Task: estimate the LDA result for BaSrTiSnO6 in F-43m (-3% biaxial strain in the (001) plane).
Answer: strain energy 29.40 meV atom⁻¹ and average in-plane stress (σ$_{xx}$ + σ$_{yy}$)/2 (tensile > 0) -13.34 GPa

Q: What does PET-OMat-S+D3(BJ) (machine-learned potential) give for Mg$_{2}$HfGeO$_{6}$ in R3 (+2.25% isotropic strain within the (0001) plane)?
A: The strain energy is 13.15 meV atom⁻¹ and the average in-plane stress (σ$_{xx}$ + σ$_{yy}$)/2 (tensile > 0) is 8.381 GPa.